DFT results

compound & case & method & remark & result \\
\hline
bare (110) face of tungsten & reaction C2H3O2* → CH3* + CO2 at a full inhibitor layer of acetic acid (bound by AcOH → C2H3O2* + ½ H2; 7.4 per nm²), surface cell area 1.48 nm² & transition-state theory on rev-vdW-DF2//r2SCAN+rVV10 & r2SCAN+rVV10 missed its lab check on layers' densities and losses; a higher saddle may lie on the way; faster ways of decomposing weren't searched; the loss may only thin the layer; with estimated vibrations & log10 of the site-normalised net rate (s⁻¹) at 150 °C, parallel reactions not considered -24.5; log10 of the site-normalised net rate (s⁻¹) at 250 °C, parallel reactions not considered -17.3; log10 of the site-normalised net rate (s⁻¹) at 350 °C, parallel reactions not considered -12.4; log10 of the site-normalised net rate (s⁻¹) at 450 °C, parallel reactions not considered -8.8 \\
a-SiO2 (4.1 OH/nm²) & reaction Ru(chd)(CO)3 → Ru(chd)(CO)2* + CO (Ru(chd)(CO)3 = tricarbonyl(1,3-cyclohexadiene)ruthenium), at a gas pressure of 10 Pa, in a 1.45 nm² simulation cell & transition-state theory on HSE06-D3(BJ)//r2SCAN+rVV10 & r2SCAN+rVV10 missed its lab check on sticking probabilities; a lower path may exist; one patch of a glass that a learned potential made; the slab has a lower form; with estimated vibrations & log10 of the site-normalised net rate (s⁻¹) at 150 °C, parallel reactions not considered -10.4; log10 of the site-normalised net rate (s⁻¹) at 250 °C, parallel reactions not considered -8.5; log10 of the site-normalised net rate (s⁻¹) at 350 °C, parallel reactions not considered -7.2; log10 of the site-normalised net rate (s⁻¹) at 450 °C, parallel reactions not considered -6.2 \\
bare (0001) face of ruthenium & reaction aniline → C6H6N* + H* (by C-H scission), at a gas pressure of 10 Pa, in a 1.01 nm² simulation cell & transition-state theory on r2SCAN+rVV10 & this method missed its lab check on sticking probabilities; assumes that the H is carried off & log10 of the site-normalised net rate (s⁻¹) at 150 °C, parallel reactions not considered 3.5; log10 of the site-normalised net rate (s⁻¹) at 250 °C, parallel reactions not considered 4.3; log10 of the site-normalised net rate (s⁻¹) at 350 °C, parallel reactions not considered 4.3; log10 of the site-normalised net rate (s⁻¹) at 450 °C, parallel reactions not considered 4.3 \\
a-Al2O3 (7.2 OH/nm²) & reaction C3H7Cl2OSi* + H2 → C3H8Cl2OSi + H* at a full inhibitor layer of trichloro(propyl)silane (bound by Si(nPr)Cl3 + H* → SiC3H7Cl2* + HCl; 2.7 per nm²), at a gas pressure of 10 Pa, in a 1.11 nm² simulation cell & transition-state theory on ωB97M-V//r2SCAN+rVV10 & r2SCAN+rVV10 missed its lab check on layers' densities and losses; one patch of a glass that a learned potential made; the loss may only thin the layer; the slab has a lower form; with estimated vibrations & log10 of the site-normalised net rate (s⁻¹) at 150 °C, parallel reactions not considered -24.0; log10 of the site-normalised net rate (s⁻¹) at 250 °C, parallel reactions not considered -18.9; log10 of the site-normalised net rate (s⁻¹) at 350 °C, parallel reactions not considered -15.5; log10 of the site-normalised net rate (s⁻¹) at 450 °C, parallel reactions not considered -13.1 \\
amorphous Si3N4 with 4.3 NH2 and 4.3 NH per nm² & reaction Ru(chd)(CO)3 → RuC9H8O3(NH2)* (in which the surface's Si-N bond parts, with what it took from the surface in brackets; Ru(chd)(CO)3 = tricarbonyl(1,3-cyclohexadiene)ruthenium) at a full inhibitor layer of butanal (bound by butanal → C4H8O*; 0.9 per nm²), 1.16 nm² cell, gas at 10 Pa & transition-state theory on optB88-vdW//r2SCAN+rVV10 & not checked against measurements; its edge-sharing tetrahedra may be unusually reactive; one patch of a glass that a learned potential made; the product can fall back, so it assumes a further step that takes 1 s; the slab has a lower form; with estimated vibrations & log10 of the site-normalised net rate (s⁻¹) at 150 °C, parallel reactions not considered -16.1; log10 of the site-normalised net rate (s⁻¹) at 250 °C, parallel reactions not considered -16.1; log10 of the site-normalised net rate (s⁻¹) at 350 °C, parallel reactions not considered -16.1 \\
TiN(100) (clean surface) & reaction Ru(tmm)(CO)3 → Ru(tmm)(CO)2* + CO* (Ru(tmm)(CO)3 = tricarbonyl(trimethylenemethane)ruthenium) at a full inhibitor layer of ethanol (bound by EtOH → C2H5O* + ½ H2; 6.7 per nm²), at a gas pressure of 10 Pa, in a 1.78 nm² simulation cell & transition-state theory on optB88-vdW//r2SCAN+rVV10 & not checked against measurements; its electronic state is in doubt; the product can fall back, so it assumes a further step that takes 1 s; with estimated vibrations & log10 of the site-normalised net rate (s⁻¹) at 150 °C, parallel reactions not considered -24.3; log10 of the site-normalised net rate (s⁻¹) at 250 °C, parallel reactions not considered -20.9; log10 of the site-normalised net rate (s⁻¹) at 350 °C, parallel reactions not considered -19.6 \\
bare (111) face of copper & reaction TaCl5 → TaCl4* + Cl* at a full inhibitor layer of butanethiol (bound by BuSH → C4H9S* + ½ H2; 6.1 per nm²), less one molecule per cell,, at a gas pressure of 10 Pa, in a 1.48 nm² simulation cell & transition-state theory on optB88-vdW//r2SCAN+rVV10 & not checked against measurements; the product can fall back, so it assumes a further step that takes 1 s; with estimated vibrations & log10 of the site-normalised net rate (s⁻¹) at 250 °C, parallel reactions not considered -15.6; log10 of the site-normalised net rate (s⁻¹) at 400 °C, parallel reactions not considered -15.0; log10 of the site-normalised net rate (s⁻¹) at 550 °C, parallel reactions not considered -14.5 \\
AlN(0001) with 3/4 ML NH2 and 1/4 ML NH3 on the top-layer Al atoms & reaction N-H* + Ru(PhEt)(Et-chd) → N-Ru(PhEt)(Et-chd·H)* (Ru(PhEt)(Et-chd) = (1-ethyl-1,4-cyclohexadiene)(ethylbenzene)ruthenium), at a gas pressure of 10 Pa, in a 1.00 nm² simulation cell & transition-state theory on rev-vdW-DF2//r2SCAN+rVV10 & this method missed its lab check on sticking probabilities; a lower path may exist; crowded by its periodic images; includes a surface proton's move; the polar slab has an unscreened field; the product can fall back, so it assumes a further step that takes 1 s; with estimated vibrations & log10 of the site-normalised net rate (s⁻¹) at 150 °C, parallel reactions not considered -38.8; log10 of the site-normalised net rate (s⁻¹) at 250 °C, parallel reactions not considered -34.7; log10 of the site-normalised net rate (s⁻¹) at 350 °C, parallel reactions not considered -31.8; log10 of the site-normalised net rate (s⁻¹) at 450 °C, parallel reactions not considered -29.7 \\
hydroxylated monoclinic ZrO2(-111) facet bearing 4.5 bridging OH groups per square nanometer & reaction [C4H9S]* + Ru(EtCp)2 → EtCp* + [C4H9S]Ru(EtCp)* (Ru(EtCp)2 = bis(ethylcyclopentadienyl)ruthenium) at a full inhibitor layer of butanethiol (bound by BuSH + OH* → C4H9S* + H2O; 3.0 per nm²), less one molecule per cell,, at a gas pressure of 10 Pa, in a 1.33 nm² simulation cell & transition-state theory on HSE06-D3(BJ)//r2SCAN+rVV10 & not checked against measurements; from a constrained structure, not a true saddle; the product can fall back, so it assumes a further step that takes 1 s; the separated products may be too high; with estimated vibrations & log10 of the site-normalised net rate (s⁻¹) at 150 °C, parallel reactions not considered -22.9; log10 of the site-normalised net rate (s⁻¹) at 250 °C, parallel reactions not considered -21.0; log10 of the site-normalised net rate (s⁻¹) at 350 °C, parallel reactions not considered -20.0 \\
a-HfO2 (6.7 OH/nm²) & reaction O-H* + HfCp2Me2 → O-Hf(C5H5)2Me* + CH4 (HfCp2Me2 = bis(cyclopentadienyl)dimethylhafnium) at a full inhibitor layer of aniline (bound by aniline + OH* → C6H6N* + H2O; 4.2 per nm²), less one molecule per cell,, at a gas pressure of 10 Pa, in a 1.19 nm² simulation cell & transition-state theory on ωB97M-V//r2SCAN+rVV10 & not checked against measurements; a surface atom is drawn up, over an unknown barrier; one patch of a glass that a learned potential made; with estimated vibrations & log10 of the site-normalised net rate (s⁻¹) at 150 °C, parallel reactions not considered -17.9; log10 of the site-normalised net rate (s⁻¹) at 250 °C, parallel reactions not considered -15.0; log10 of the site-normalised net rate (s⁻¹) at 350 °C, parallel reactions not considered -13.0 \\
Cu2O(100) with a bridging OH density of 5.6 nm⁻², as a model of the native oxide on Cu & reaction C4H12NOSi* + H2 → C4H13NOSi + H* at a full inhibitor layer of bis(dimethylamino)dimethylsilane (bound by SiMe2(NMe2)2 + H* → SiC4H12N* + C2H7N; 1.4 per nm²), at a gas pressure of 10 Pa, in a 1.43 nm² simulation cell & transition-state theory on optB88-vdW//r2SCAN+rVV10 & r2SCAN+rVV10 missed its lab check on layers' densities and losses & log10 of the site-normalised net rate (s⁻¹) at 150 °C, parallel reactions not considered -9.1; log10 of the site-normalised net rate (s⁻¹) at 250 °C, parallel reactions not considered -6.9; log10 of the site-normalised net rate (s⁻¹) at 350 °C, parallel reactions not considered -5.4; log10 of the site-normalised net rate (s⁻¹) at 450 °C, parallel reactions not considered -4.3 \\
bare (110) face of molybdenum & reaction Hf(NMe2)4 → C8H23HfN4* + H* (by C-H scission; Hf(NMe2)4 = tetrakis(dimethylamido)hafnium) at a full inhibitor layer of butanal (bound by butanal → C4H7O* + ½ H2; 5.9 per nm²), at a gas pressure of 10 Pa, in a 1.54 nm² simulation cell & transition-state theory on optB88-vdW//r2SCAN+rVV10 & not checked against measurements; a higher saddle may lie on the way; a product has no bond to the surface, and might desorb; with estimated vibrations & log10 of the site-normalised net rate (s⁻¹) at 150 °C, parallel reactions not considered -33.4; log10 of the site-normalised net rate (s⁻¹) at 250 °C, parallel reactions not considered -28.2; log10 of the site-normalised net rate (s⁻¹) at 350 °C, parallel reactions not considered -24.6 \\
Si(100)-(2×1), with one H on each dimer atom & reaction AcOH → OAc* + H* (by O-H scission, opening one of the surface's Si-Si bonds; AcOH = acetic acid), 1.18 nm² cell, gas at 10 Pa & transition-state theory on rev-vdW-DF2//r2SCAN+rVV10 & this method missed its lab check on sticking probabilities; with estimated vibrations & log10 of the site-normalised net rate (s⁻¹) at 150 °C, parallel reactions not considered -13.4; log10 of the site-normalised net rate (s⁻¹) at 250 °C, parallel reactions not considered -10.8; log10 of the site-normalised net rate (s⁻¹) at 350 °C, parallel reactions not considered -9.0; log10 of the site-normalised net rate (s⁻¹) at 450 °C, parallel reactions not considered -8.3 \\